Simulation summary

SOGGA11 predicts that SrSiF (R-3m) (remark: doubtful: it relaxed to a cell whose proportions differ from the given one's by over 8%) has a polycrystalline shear wave velocity of 2.689 km s⁻¹ and a Debye temperature from elastic wave velocities of 309.4 K.

DFT (PBEsol) predicts that monoclinic LaY₃Se₈ (Cm, monoclinic) has a polycrystalline shear wave velocity of 1.919 km s⁻¹ and a Debye temperature from elastic wave velocities of 215.4 K.

SevenNet-0 (machine-learned potential) predicts that orthorhombic Ca₂La₂Zn (Cmcm, orthorhombic) has a polycrystalline shear wave velocity of 1.428 km s⁻¹ and a Debye temperature from elastic wave velocities of 147.4 K.

DFT (PBEsol) gives Ta2SiGe (Cmmm) a polycrystalline shear wave velocity of 2.613 km s⁻¹ and a Debye temperature from elastic wave velocities of 345.7 K.